Simulation summary

Within HSE06 on r2SCAN geometries, a Ga atom (bonded to 5 O at 1.88 to 2.00 Å) in a-InGaZnO4 model prepared by cooling at 270 K/ps (defect-free quenched configuration #7) (remark: such values missed their lab check; a learned potential made the glass; the sign means little, as η is near 1) is found to have a ⁷¹Ga QCC (C_Q) of -17.6 MHz.